{"compound": "OH⁻-mediated cleavage of the Si(CH3)2-O Si-O bond in ring Si(CH3)2O(SiH2O)3 (low-k organosilicate cluster model), in water", "system": "with 3 extra explicit water molecules and 1 M etchant, via an associative route", "method": "LC-ωPBE-D3(BJ)/SMD//B3LYP-D4", "remark": "this method missed its lab check; the change with temperature is unreliable", "log10 of the pseudo-first-order Eyring rate constant per bond in s⁻¹ at 80 °C and 1 mol/L etchant": 0.2}